| formula | case | method | remark | result |
|---|---|---|---|---|
| amorphous In-Ga-Zn oxide (In:Ga:Zn = 1:1:2) | O atom (bonded to 2 In and 1 Zn; 3.47 Å from the defect) at interstitial H (charge -1; as H on metal; nearest metals Zn at 1.5 Å, In at 2.0 Å, In at 3.3 Å, Zn at 3.6 Å and In at 3.7 Å) | LAK on r2SCAN geometries | such values missed their lab check; a learned potential made the glass; usually not the lowest form at this charge; includes a lasting rearrangement of the glass | electric quadrupole coupling constant C_Q of the O-17 nucleus 3.72 MHz |
| amorphous InGaZnO4 of low density (5.53 g/cm³) | O atom (neighbours Ga at 2.00 Å (which has 5 O), In at 2.11 Å (4 O), Zn at 2.14 Å (4 O), In at 2.26 Å (5 O); 2.76 Å from the defect) at an O vacancy (charge +2; the missing O was bonded to 2 In, 1 Ga and 1 Zn; nearest metals Ga at 2.0 Å, Zn at 2.0 Å, In at 2.2 Å, In at 2.7 Å and In at 2.8 Å) | LAK on r2SCAN geometries | such values missed their lab check; a learned potential made the glass | electric quadrupole coupling constant C_Q of the O-17 nucleus 2.37 MHz; EFG tensor asymmetry 0.21 |
| In-Zn-O in the amorphous phase (In:Zn at. ratio 1:1) | O atom (bonded to 2 In and 2 Zn; 3.35 Å from the defect) at interstitial H (charge +1; as a hydroxyl; nearest metals Zn at 2.3 Å, Zn at 2.5 Å, In at 2.7 Å, Zn at 2.7 Å and In at 2.9 Å) | HSE06 on r2SCAN geometries | such values missed their lab check; a learned potential made the glass; includes a lasting rearrangement of the glass | electric quadrupole coupling constant C_Q of the O-17 nucleus 2.28 MHz |
| In-Ga-O in the amorphous phase (In:Ga at. ratio 3:1) | O atom (bonded to 1 In and 2 Ga; 2.74 Å from the defect) at an O vacancy holding one H (charge -1; as H on metal; the missing O was bonded to 1 In and 2 Ga; nearest metals Ga at 1.8 Å, In at 2.0 Å, Ga at 2.7 Å, Ga at 3.0 Å and Ga at 3.5 Å) | HSE06 on r2SCAN geometries | such values missed their lab check; a learned potential made the glass; it may ionize in a larger cell; metals trap two of the electrons, and in HSE06 such forms are almost never as stable as charge +1 | electric quadrupole coupling constant C_Q of the O-17 nucleus 6.09 MHz |
| amorphous In-Ga-Zn oxide (In:Ga:Zn = 4:1:1) | O atom (bonded to 2 In and 2 Zn at 1.97 to 2.29 Å), defect-free, quenched sample 2 | r2SCAN | such values missed their lab check; a learned potential made the glass; the sign means little, as η is near 1 | electric quadrupole coupling constant C_Q of the O-17 nucleus -3.19 MHz; EFG tensor asymmetry 0.95 |
| amorphous indium gallium zinc oxide with an atomic ratio of In:Ga:Zn = 10:1:1 | O atom (bonded to 3 In and 1 Zn at 2.00 to 2.41 Å), defect-free, quenched sample 3 | HSE06 on r2SCAN geometries | such values missed their lab check; a learned potential made the glass; the sign means little, as η is near 1 | electric quadrupole coupling constant C_Q of the O-17 nucleus -1.42 MHz |
| amorphous indium gallium zinc oxide with an atomic ratio of In:Ga:Zn = 3:1:1 | O atom (neighbours Ga at 1.80 Å (which has 4 O), Zn at 1.94 Å (4 O), In at 2.12 Å (5 O); 2.45 Å from the defect) at interstitial H (charge -1; as H on metal; nearest metals Ga at 1.6 Å, Ga at 2.1 Å, Ga at 3.1 Å, In at 3.2 Å and In at 3.2 Å) | LAK on r2SCAN geometries | such values missed their lab check; a learned potential made the glass; usually not the lowest form at this charge | electric quadrupole coupling constant C_Q of the O-17 nucleus 3.96 MHz; EFG tensor asymmetry 0.59 |
| In-Ga-O in the amorphous phase (In:Ga at. ratio 1:1) | O atom (bonded to 1 In and 2 Ga; 3.45 Å from the defect) at an O vacancy (charge +2; the missing O was bonded to 1 In and 2 Ga; nearest metals Ga at 1.8 Å, In at 2.3 Å, Ga at 2.7 Å, Ga at 2.8 Å and In at 3.2 Å) | LAK on r2SCAN geometries | such values missed their lab check; a learned potential made the glass; includes a lasting rearrangement of the glass | electric quadrupole coupling constant C_Q of the O-17 nucleus 4.97 MHz |